SnPb2SiCl12 (C2)
functional: optB86b-vdW
remark: doubtful
hole mass (harmonic mean over directions): 3.394 m_e

AlInScN3 (Cc)
functional: PBE
remark: doubtful
hole mass (harmonic mean over directions): 1.606 m_e

Bi2InTlF8 (Cm)
functional: PBE
remark: doubtful
hole mass (harmonic mean over directions): 1.732 m_e

clinopyroxene MgGeO3 (C2/c)
functional: PBE
hole mass (harmonic mean over directions): 2.148 m_e